Osᵢ× in triclinic OsLa₆I₁₀ (P1̄, triclinic) (34 atoms per supercell, pure elements as reference) was studied in PET-OMat-S+D3(BJ) (machine-learned potential), where its defect formation energy equals 2.39 eV. V_Se× (site 4 of 4) in monoclinic ZnCdMg₄Se₆ (P2/m, monoclinic) (24 atoms per supercell, pure elements as reference) was studied in HSE06 (remark: doubtful: it includes the strain energy of another functional's geometry), where its defect formation energy equals 4.18 eV. Within HSE06, V_Si× (11-fold site) in trigonal Fe₂Si₃ (P3̄m1, trigonal) (Si-rich environment, 30 atoms per supercell) (remark: doubtful: it includes the strain energy of another functional's geometry) is found to have a defect formation energy of 3.03 eV. Within HSE06, V_Al× (site 2 of 4) in monoclinic Al₂BP₃ (Cm, monoclinic) (72 atoms per supercell, pure elements as reference) (remark: doubtful: it includes the strain energy of another functional's geometry) is found to have a defect formation energy of 4.71 eV. Within MACE-MPA-0 (machine-learned potential), Mn_Cr× in tetragonal CoMn₂Cr (P4/mmm, tetragonal) (32 atoms per supercell, pure elements as reference) is found to have a defect formation energy of -0.01 eV. A neutral O interstitial in NaTlSbCl6 (P312) (27-atom cell, from the pure elements) was studied in r2SCAN, where its defect formation energy equals 0.02 eV. Within HSE06, a neutral La-on-Zn antisite in CaLa2Zn (Immm) (36-atom cell, from the pure elements) (remark: doubtful: it includes the strain energy of another functional's geometry) is found to have a defect formation energy of 1.65 eV. Within HSE06, a neutral O vacancy in Mg2ZrO4 (Fd-3m) (28-atom cell, from the pure elements) (remark: doubtful: it includes the strain energy of another functional's geometry) is found to have a defect formation energy of 6.66 eV. A neutral O vacancy (site 1 of 4) in Hf2TiN2O3 (Amm2) (48-atom cell, from the pure elements) was studied in HSE06 (remark: doubtful: it includes the strain energy of another functional's geometry), where its defect formation energy equals 6.34 eV. Pd_Ti× in tetragonal Pd₃TiSr₂As₄ (P4̄m2, tetragonal) (40 atoms per supercell, pure elements as reference) was studied in LDA (remark: doubtful: it includes the strain energy of another functional's geometry), where its defect formation energy equals 0.69 eV. Within HSE06, S_Te× (site 4 of 4) in a sheet of Ga₆Te₄SeS (60 atoms per supercell, pure elements as reference) is found to have a defect formation energy of -0.53 eV. Within PET-OMat-S (machine-learned potential), Ga_As× in orthorhombic Al₃GaP₃As (Amm2, orthorhombic) (32 atoms per supercell, pure elements as reference) is found to have a defect formation energy of 2.58 eV. Within HSE06, V_Ba× in rhombohedral Bi₃Pd₂Ba (R3̄m, rhombohedral) (24 atoms per supercell, pure elements as reference) (remark: doubtful: it includes the strain energy of another functional's geometry) is found to have a defect formation energy of 3.62 eV. V_Zr× (8-fold site) in hexagonal Pb₃Zr₅Te (P6₃/mcm, hexagonal) (36 atoms per supercell, pure elements as reference) was studied in PBEsol, where its defect formation energy equals 2.61 eV. Within PBEsol, V_Ge× (site 1 of 2) in tetragonal Y₈Ge₅S (I4̄, tetragonal) (28 atoms per supercell, pure elements as reference) is found to have a defect formation energy of 2.96 eV. V_Sc× (8-fold site) in orthorhombic Sc₃Mg₅ (Cmmm, orthorhombic) (Mg-rich environment, 32 atoms per supercell) was studied in r2SCAN, where its defect formation energy equals 1.09 eV. Within PET-OMat-S (machine-learned potential), a neutral Ag vacancy (site 4 of 5) in Ag12InSn3 (P4/mmm) (32-atom cell, from the pure elements) is found to have a defect formation energy of 0.38 eV. V_Si× in tetragonal Fe₂ThSi₂ (I4/mmm, tetragonal) (25 atoms per supercell, pure elements as reference) was studied in SevenNet-l3i5 (machine-learned potential), where its defect formation energy equals 3.22 eV. Within PET-MAD-S 1.6 (machine-learned potential), a neutral Zn vacancy in Ti2RuZn (P4/mmm) (32-atom cell, from the pure elements) is found to have a defect formation energy of 1.45 eV. Within HSE06, Sn_Ge× (site 6 of 7) in orthorhombic SnGe₁₃ (Imm2, orthorhombic) (Ge-rich environment, 28 atoms per supercell) (remark: doubtful: it includes the strain energy of another functional's geometry) is found to have a defect formation energy of -0.01 eV. Within TM, At_Zn× in tetragonal ZnAt₂ (I4̄2d, tetragonal) (Zn-rich environment, 30 atoms per supercell) (remark: doubtful: it includes the strain energy of another functional's geometry) is found to have a defect formation energy of 3.09 eV. V_Si× in tetragonal Cu₆MgSi₂ (P4/mmm, tetragonal) (36 atoms per supercell, pure elements as reference) was studied in r2SCAN, where its defect formation energy equals 1.30 eV. Within r²SCAN+rVV10, Al_S× (site 2 of 3) in monoclinic AlLi₅S₄ (P2₁/m, monoclinic) (40 atoms per supercell, pure elements as reference) is found to have a defect formation energy of 6.58 eV. Within PBEsol, Sr_Ca× (site 2 of 2) in monoclinic YCa₂SrSe₄ (P2/m, monoclinic) (32 atoms per supercell, pure elements as reference) is found to have a defect formation energy of 0.19 eV. A neutral Te vacancy (site 2 of 2) in Zn5S2SeTe2 (Cm) (30-atom cell, from the pure elements) was studied in SOGGA (remark: doubtful: it includes the strain energy of another functional's geometry), where its defect formation energy equals 3.01 eV. Zn_Mg× (next to 2 Zn) in orthorhombic ZnMg₄Sr (Pmma, orthorhombic) (24 atoms per supercell, pure elements as reference) was studied in r2SCAN, where its defect formation energy equals 0.06 eV. V_Nb× in rhombohedral Al₂Nb₂Ti₃C₃ (R3̄m, rhombohedral) (40 atoms per supercell, pure elements as reference) was studied in PET-OMat-S (machine-learned potential), where its defect formation energy equals 4.20 eV. V_Sb× (8-fold site) in tetragonal Pt₄Zr₃Sb₄ (I4̄2m, tetragonal) (33 atoms per supercell, pure elements as reference) was studied in PBEsol, where its defect formation energy equals 4.68 eV. S_Mo× in a sheet of ordered W₀.₅Mo₀.₅S₂ (24 atoms per supercell, pure elements as reference) was studied in SCAN+rVV10, where its defect formation energy equals 6.36 eV. Within r2SCAN, a neutral Cd vacancy (site 3 of 3) in Cd5S3Se2 (C2) (30-atom cell, from the pure elements) is found to have a defect formation energy of 4.38 eV. Within r2SCAN, Cu_Al× in Heusler AlCu₂Hf (Fm3̄m, cubic) (32 atoms per supercell, pure elements as reference) is found to have a defect formation energy of 0.76 eV. Within PET-OMAD-S (machine-learned potential), V_As× (site 2 of 2) in orthorhombic Ga₅NAs₄ (Imm2, orthorhombic) (30 atoms per supercell, pure elements as reference) is found to have a defect formation energy of 2.18 eV.